DFT results

At the r2SCAN+U level, FeV(P2O7)2 (P1) shows an electron m* (∥ a) of 1.2 m₀.
According to r2SCAN meta-GGA, La3YSc4O12 (Pm, monoclinic) has an electron effective mass at 16° from [101] of 1.2 m₀, an electron effective mass along the b axis of 1.3 m₀ and an electron effective mass at 18° from [10−1] of 4.2 m₀.
According to r2SCAN meta-GGA, SrCaH4 (Pnma, orthorhombic) has an electron effective mass along the b axis of 0.58 m₀, an electron m* (∥ a) of 0.74 m₀ and an electron mass parallel to the c-axis of 0.86 m₀.
At the r2SCAN+U level, Ba3Fe2TiO8 (Ama2, orthorhombic) shows an electron effective mass along the b axis of 1.4 m₀, an electron mass parallel to the c-axis of 1.6 m₀ and an electron m* (∥ a) of 2.1 m₀.